stannite-type Cu2HgSiTe4, Ru_{Si} defect, 1 in 5; PBEsol; substitutional energy 1.2 eV
TaPtS2Se2 (Cm, monoclinic), freestanding sheet, 3 layers; BEEF-vdW; density of states within about 0.2 eV of the Fermi energy 0.660 states/eV per atom
ordered HfSSe0.25Te0.75 (P1, triclinic), Sb_{Te} defect (site 3 of 3), 1 in 6; r2SCAN+D3(BJ) (remark: doubtful: the average over energy may be far from the value at the Fermi level itself, and can even change the other way); density of states within about 0.4 eV of the Fermi energy 0.148 states/eV per atom
Ag2CuInSe4(100) surface (I-42m, tetragonal), 14.2 Å film; r²SCAN; mean NN distance 2.457 Å; film thickness measured between the outermost atomic centers 13.35 Å; minimum atomic pair distance r_min 2.378 Å
CaPb2SnTe2S2 (P2/m, monoclinic); MACE-MPA-0 (machine-learned potential) (remark: doubtful: the cell and its end members may not have kept one structure); mixing enthalpy with respect to P2/m CaPb2SnTe4 and P2/m CaPb2SnS4 71.01 meV per atom
Ba2OsInO6 (Fm-3m, cubic), neutral Ba_{In} defect, 40-atom cell; PBEsol (remark: not the ground state); net μ_spin per cell 10.93 μB; highest spin moment of any atom 1.458 μB
Ti2MnTe6 (P-3m1); r²SCAN; density of states within about 0.4 eV of the Fermi energy 0.452 states/eV per atom; spin polarization near the Fermi level 29.52 %; highest spin moment of any atom 3.604 μB
IrGa4Al (I4/mcm), Si substituting for Ga, 1 in 16; r²SCAN; substitutional energy 0.1 eV